Calculated properties

Q: What does DD-PBE0 on HSE06 geometries give for Cl on O's site next to La on Al's site in alpha-Al2O3 [R-3c] (charge 0, spin 1/2, about C1 symmetry, nucleus: O with 3 Al at 1.82 to 1.86 Å and 1 La at 2.17 Å, 2.17 Å from the atom with the most spin) (remark: this charge is never the stable one)?
A: The isotropic ¹⁷O hyperfine coupling a is -78.7 MHz, the axial ¹⁷O hyperfine coupling b (A∥ = a + 2b) is -6.52 MHz, the quadrupole coupling eQVzz/h of ¹⁷O is 3.52 MHz and the net spin on the atom (in its Voronoi cell) is 0.074 electrons.

Q: What does r²SCAN on HSE06 geometries give for Hf-site Si adjacent to O-site F in HfZrO$_4$ (hafnium zirconium oxide) [Pc, #7] (polar orthorhombic phase, Hf and Zr in alternate (001) planes, charge 0, spin 1/2, on the O site with 2 Hf and 1 Zr at a mean 2.11 Å, about C1 symmetry, nucleus: O with 1 Hf at 2.09 Å and 2 Zr at 2.09 to 2.17 Å, 2.53 Å from the atom with the most spin) (remark: this charge is never the stable one; in a test radical the isotropic part was over 25% off the all-electron value)?
A: The isotropic ¹⁷O hyperfine coupling a is -35.7 MHz and the axial ¹⁷O hyperfine coupling b (A∥ = a + 2b) is -4.27 MHz.

Q: What does PBEsol on HSE06 geometries give for Ga on Si's site next to Mg on Si's site in alpha-quartz SiO2 [P3221] (charge 0, spin 1/2, about C1 symmetry, nucleus: O with 1 O at 1.33 Å and 1 Si at 1.72 Å, 1.33 Å from the atom with the most spin)?
A: The isotropic ¹⁷O hyperfine coupling a is -12.4 MHz, the axial ¹⁷O hyperfine coupling b (A∥ = a + 2b) is -59.7 MHz, the quadrupole coupling eQVzz/h of ¹⁷O is -12.7 MHz and the net spin on the atom (in its Voronoi cell) is 0.340 electrons.

Task: estimate the hybrid DFT (HSE06) result for Sn-site Co in tetragonal rutile SnO$_2$ (charge +1, spin 1, about C2v symmetry, nucleus: O with 1 Co at 1.99 Å and 2 Sn at 2.28 Å, 1.99 Å from the atom with the most spin) (remark: the ground state is unsure).
Answer: isotropic ¹⁷O hyperfine coupling a -28.6 MHz, axial ¹⁷O hyperfine coupling b (A∥ = a + 2b) -64.1 MHz, quadrupole coupling eQVzz/h of ¹⁷O -11.7 MHz, field-gradient asymmetry η 0.44, net spin on the atom (in its Voronoi cell) 0.863 electrons and net s spin on the atom (in its PAW sphere) 0.013 electrons

Q: What does DD-PBE0 on HSE06 geometries give for interstitial O adjacent to Hf-site Ti in ferroelectric orthorhombic HfO$_2$ (charge -1, spin 1/2, about C1 symmetry, nucleus: O with 3 Hf at 2.06 to 2.15 Å, 2.44 Å from the atom with the most spin) (remark: this charge is never the stable one; the electron may be partly the host's own)?
A: The isotropic ¹⁷O hyperfine coupling a is -7.26 MHz, the axial ¹⁷O hyperfine coupling b (A∥ = a + 2b) is -6.54 MHz, the quadrupole coupling eQVzz/h of ¹⁷O is 1.95 MHz and the net spin on the atom (in its Voronoi cell) is 0.036 electrons.

Task: estimate the DD-PBE0 on HSE06 geometries result for Zn-site In adjacent to Zn-site Cu in ZnO (zinc oxide) (charge +1, spin 1/2, about C1 symmetry, nucleus: O with 1 Cu at 1.91 Å and 3 Zn at 1.95 to 2.01 Å, 1.91 Å from the atom with the most spin).
Answer: isotropic ¹⁷O hyperfine coupling a -17.2 MHz, axial ¹⁷O hyperfine coupling b (A∥ = a + 2b) -11.2 MHz and net spin on the atom (in its Voronoi cell) 0.061 electrons

Task: estimate the PBEsol on HSE06 geometries result for Zn-site Li adjacent to Zn-site Li in monoclinic InGaZnO$_4$ (indium gallium zinc oxide) [P2/m, #10] (Ga and Zn ordered in rows, charge -1, spin 1/2, about Cs symmetry, nucleus: O with 1 Ga at 1.89 Å and 2 Li at 2.01 Å, with the most spin).
Answer: isotropic ¹⁷O hyperfine coupling a -25.2 MHz, axial ¹⁷O hyperfine coupling b (A∥ = a + 2b) -98.7 MHz, quadrupole coupling eQVzz/h of ¹⁷O -10.8 MHz and net spin on the atom (in its Voronoi cell) 0.669 electrons

Task: estimate the PBEsol on HSE06 geometries result for F on O's site next to P on Si's site in Si2N2O [Cmc21] (charge -1, spin 1/2, about C1 symmetry, nucleus: O with 2 Si at 1.59 to 1.62 Å, 2.84 Å from the atom with the most spin) (remark: this charge is never the stable one).
Answer: isotropic ¹⁷O hyperfine coupling a -24.4 MHz, axial ¹⁷O hyperfine coupling b (A∥ = a + 2b) -6.29 MHz, quadrupole coupling eQVzz/h of ¹⁷O -5.05 MHz and net spin on the atom (in its Voronoi cell) 0.051 electrons

Task: estimate the r²SCAN on HSE06 geometries result for Zr-site W in monoclinic ZrO$_2$ [P2$_1$/c, #14] (charge +1, spin 1/2, about C1 symmetry, nucleus: O with 1 W at 2.04 Å and 3 Zr at 2.19 to 2.33 Å, 2.04 Å from the atom with the most spin) (remark: in a test radical the isotropic part was over 25% off the all-electron value).
Answer: isotropic ¹⁷O hyperfine coupling a -1.47 MHz and axial ¹⁷O hyperfine coupling b (A∥ = a + 2b) -3.03 MHz

Q: What does hybrid DFT (HSE06) give for vanadium (V, which isn't a vacancy) on Ti's site in anatase TiO2 [I41/amd] (charge 0, spin 1/2, about Cs symmetry, nucleus: O with 2 Ti at 1.91 to 1.96 Å and 1 V at 2.00 Å, 2.0 Å from the atom with the most spin)?
A: The isotropic ¹⁷O hyperfine coupling a is 3.39 MHz, the axial ¹⁷O hyperfine coupling b (A∥ = a + 2b) is -1.05 MHz, the quadrupole coupling eQVzz/h of ¹⁷O is -1.94 MHz, the field-gradient asymmetry η is 0.52, the net spin on the atom (in its Voronoi cell) is -0.001 electrons and the net s spin on the atom (in its PAW sphere) is -0.001 electrons.

Task: estimate the hybrid DFT (HSE06) result for Ti-site Co in antiferrodistortive TiSrO$_3$ (charge -1, spin 2, about C1 symmetry, nucleus: O with 1 Ti at 1.87 Å, 1 Co at 2.01 Å and 4 Sr at 2.68 to 2.80 Å, 2.01 Å from the atom with the most spin, mean of 4 alike) (remark: the ground state is unsure; some of the distortion may be the host's own).
Answer: isotropic ¹⁷O hyperfine coupling a -15.6 MHz, axial ¹⁷O hyperfine coupling b (A∥ = a + 2b) -3.19 MHz, quadrupole coupling eQVzz/h of ¹⁷O -1.78 MHz, field-gradient asymmetry η 0.22, net spin on the atom (in its Voronoi cell) 0.080 electrons and net s spin on the atom (in its PAW sphere) 0.008 electrons

Task: estimate the DD-PBE0 on HSE06 geometries result for O-site F adjacent to O-site F in α-quartz GeO$_2$ (charge -1, spin 1/2, about C1 symmetry, nucleus: O with 2 Ge at 1.72 to 1.82 Å, 1.82 Å from the atom with the most spin, the lower in isotropic coupling's size of 2 such) (remark: this charge is never the stable one).
Answer: isotropic ¹⁷O hyperfine coupling a -85.8 MHz, axial ¹⁷O hyperfine coupling b (A∥ = a + 2b) -8.73 MHz, quadrupole coupling eQVzz/h of ¹⁷O -7.22 MHz and net spin on the atom (in its Voronoi cell) 0.058 electrons